carbon [Fd-3m], substitutional B dopant, most stable configuration of each charge state by r2SCAN -> elastic dipole P at charge -1, Fermi level at the valence band maximum, with P_ij = P δ_ij (positive for expansion of the host) 5.0 eV
fcc elemental rhodium, substitutional W dopant by RPBE (remark: the same calculation in PBEsol missed its lab check) -> isotropic elastic dipole (positive for lattice expansion) 2.6 eV
diamond cubic elemental silicon [Fd-3m], substitutional Bi dopant, most stable configuration of each charge state by r2SCAN -> principal value of the isotropic elastic dipole tensor, P, for q = 0 (positive = expansive) 8.3 eV
rock-salt ZrN [Fm-3m], In on Zr's site by RPBE (remark: not checked against measurements) -> isotropic elastic dipole (positive for lattice expansion) 3.8 eV
CsCl-type nickel monoaluminide, Zn dopant on a Ni site by r2SCAN (remark: not checked against measurements) -> isotropic elastic dipole (positive for lattice expansion) 5.2 eV
diamond-cubic germanium [Fd-3m], W interstitial, most stable configuration on the diffusion path by PBEsol (remark: a rival form or path lies close; the same calculation in r2SCAN missed its lab check) -> principal value of the isotropic elastic dipole tensor, P, for q = 0 (positive = expansive) 4.7 eV
zinc-blende SiGe [F-43m], interstitial Ga, an ordered alloy, in the lowest form on its migration path by r2SCAN (remark: not checked against measurements) -> elastic dipole P at charge +1, Fermi level at the valence band maximum, with P_ij = P δ_ij (positive for expansion of the host) 9.4 eV
fcc copper, substitutional Si dopant by RPBE (remark: the same calculation in PBEsol missed its lab check) -> isotropic elastic dipole (positive for lattice expansion) 0.2 eV